At the HSE06 level, 1T-manganese diselenide ((0001) plane strained biaxially by +1.5%) shows a density of states within about 0.2 eV of the Fermi level of 0.244 states/eV per atom, a spin polarisation near the Fermi level of 86.88 % and a largest spin moment on one atom of 3.826 μB. As measured, unstrained MnSe2 (pyrite, Pa-3) has an ordered moment of 5 μB (for Mn).

According to PBEsol, LiZrIrSn (#216) has an electron effective mass of 0.53 electron masses.

At the HSE06 level, SrGe2Cl6 (C2/m) shows a theoretical band gap of 3.82 eV.

At the rev-vdW-DF2 level, Sb2SnSe5 (#1) (remark: doubtful) shows a hole mass (harmonic mean over directions) of 1.064 m_e.